Simulation summary

With revPBE, we obtain for a (112̄0)-oriented surface of ordered Mg₀.₅Hg₀.₅S (R3m) (slab thickness = 6.2 Å) (remark: doubtful: it includes the strain energy of another functional's geometry) a surface energy per unit area of 0.4 J m⁻².
With LDA, we obtain for a (112̄0)-oriented surface of Ga₂Al₂P₃As (R3m) (slab thickness = 9.8 Å) (remark: doubtful: it includes the strain energy of another functional's geometry) a surface energy per unit area of 1.0 J m⁻².
Calculations on a (010)-oriented surface of CoPt₂Ni₂ (Imm2) (slab thickness = 5.4 Å) with PBEsol yield a surface energy per unit area of 2.4 J m⁻².
With MEAM (force field), we obtain for a (111)-oriented surface of Cu3Au-type MnNi₃ (slab thickness = 6.1 Å) a surface energy per unit area of 1.6 J m⁻².
Calculations on a (001)-oriented surface of rock-salt ZrN (Fm3̄m) (slab thickness = 4.6 Å) with r2SCAN+SOC yield a surface energy per unit area of 1.6 J m⁻².
Calculations on a (100)-oriented surface of MnP-type NiSi (slab thickness = 5.1 Å) with PBEsol yield a surface energy per unit area of 2.4 J m⁻².
With PBEsol, we obtain for the (001) surface of rock-salt HfC (Fm-3m) (7.0 Å film) (remark: doubtful: it includes the strain energy of another functional's geometry) a surface energy per unit area of 2.0 J m⁻². In experiments on HfC (phase not stated), the mean surface energy is 2.13 J/m² (1723 K, multiphase equilibrium).
Calculations on a (100)-oriented surface of ZrTiGeSi₃ (C2) (slab thickness = 10.9 Å) with r2SCAN yield a surface energy per unit area of 1.5 J m⁻².
With LDA (VWN), we obtain for the (001) surface of rock-salt ScN (Fm-3m) (13.5 Å film) (remark: doubtful: it includes the strain energy of another functional's geometry) a surface energy per unit area of 1.5 J m⁻².
With PBEsol, we obtain for a (010)-oriented surface of W₂MoGe₃Si₃ (Cm) (slab thickness = 4.6 Å) (remark: doubtful: it includes the strain energy of another functional's geometry) a surface energy per unit area of 2.1 J m⁻².
Calculations on a (100)-oriented surface of La₂Cu₂Cd (Cmmm) (slab thickness = 4.3 Å) with SevenNet-l3i5 (machine-learned potential) yield a surface energy per unit area of 0.7 J m⁻².
With revPBE, we obtain for a (110)-oriented surface of Fe₂CoCu (Pmmm) (slab thickness = 8.3 Å) (remark: doubtful: it includes the strain energy of another functional's geometry) a surface energy per unit area of 1.8 J m⁻².
With PBE, we obtain for the (11-20) surface of CuPt-ordered AlGaAs2 (R3m) (12.2 Å film) a surface energy per unit area of 0.6 J m⁻².
Calculations on a (110)-oriented surface of AlInGaPSb₂ (C222₁) (slab thickness = 17.2 Å) with PBEsol yield a surface energy per unit area of 0.6 J m⁻².
Calculations on a (010)-oriented surface of BaSeS (Cc) (slab thickness = 4.8 Å) with PBEsol yield a surface energy per unit area of 0.4 J m⁻².
With PBEsol, we obtain for the (11-20) surface of GaAlN2 (P3m1) (6.3 Å film) a surface energy per unit area of 2.1 J m⁻².
Calculations on a (0001)-oriented surface of Al₂O₃ (P3₁21) (slab thickness = 5.5 Å) with PBEsol yield a surface energy per unit area of 1.5 J m⁻². Measurements on Al2O3 (phase not stated) find a mean surface energy of 0.905 J/m² (polycrystal).
Calculations on the (11-20) surface of CdHgS2 (R3m) (8.4 Å film) with PBEsol (remark: doubtful: it includes the strain energy of another functional's geometry) yield a surface energy per unit area of 0.3 J m⁻².
With LDA, we obtain for the (100) surface of TiO2-II (Pbcn) (6.8 Å film) a surface energy per unit area of 1.6 J m⁻². In experiments on TiO2 (rutile, P42/mnm), the mean surface energy is 2.2 J/m² (calorimetry).
Calculations on a (010)-oriented surface of demicheleite-(I) (BiSI) (slab thickness = 4.2 Å) with PBEsol yield a surface energy per unit area of 0.2 J m⁻².
Calculations on the (11-20) surface of w-BN (P63mc) (11.5 Å film) with PBE yield a surface energy per unit area of 2.2 J m⁻².
With PBE, we obtain for a (112̄0)-oriented surface of GaBAsSb (R3m) (slab thickness = 3.8 Å) (remark: doubtful: it includes the strain energy of another functional's geometry) a surface energy per unit area of 0.5 J m⁻².
With PET-OMat-S (machine-learned potential), we obtain for a (112̄0)-oriented surface of CoCu (P6̄m2) (slab thickness = 7.4 Å) a surface energy per unit area of 2.0 J m⁻².
Calculations on a (010)-oriented surface of CsRbAu₂Se₂ (Amm2) (slab thickness = 10.8 Å) with PBE yield a surface energy per unit area of 0.1 J m⁻².
With PBEsol, we obtain for the (0001) surface of CaMg2Bi2 (P-3m1) (7.6 Å film) a surface energy per unit area of 0.6 J m⁻².
With PBE+D3, we obtain for a (010)-oriented surface of InGaAlAs₃ (Imm2) (slab thickness = 8.2 Å) (remark: doubtful: it includes the strain energy of another functional's geometry) a surface energy per unit area of 0.7 J m⁻².
With r2SCAN+D4, we obtain for a (0001)-oriented surface of corundum-type In₂O₃ (R3̄c) (slab thickness = 7.3 Å) a surface energy per unit area of 1.4 J m⁻².
With LDA, we obtain for a (001)-oriented surface of anatase-type ZrO₂ (slab thickness = 13.5 Å) (remark: doubtful: it includes the strain energy of another functional's geometry) a surface energy per unit area of 1.5 J m⁻². Experimentally, ZrO2 (monoclinic, P21/c) has a mean surface energy of 2.9 J/m² (surface enthalpy, hydrated surface, averaged over facets, calorimetry on nanoparticles).
With PBEsol, we obtain for a (100)-oriented surface of ordered PdSn₀.₅Ge₀.₅ (Pmn2₁) (slab thickness = 3.6 Å) (remark: doubtful: it includes the strain energy of another functional's geometry) a surface energy per unit area of 1.2 J m⁻².
Calculations on a (112̄0)-oriented surface of Ti₂CoCuSb₂ (R3m) (slab thickness = 8.4 Å) with MACE-MPA-0 (machine-learned potential) yield a surface energy per unit area of 1.3 J m⁻².
With PBE, we obtain for the (001) surface of B20 MnSi (P213) (4.5 Å film) a surface energy per unit area of 2.0 J m⁻².
With RPBE, we obtain for a (100)-oriented surface of Li₂Sn₅ (P4/mbm) (slab thickness = 5.1 Å) (remark: doubtful: it includes the strain energy of another functional's geometry) a surface energy per unit area of 0.3 J m⁻².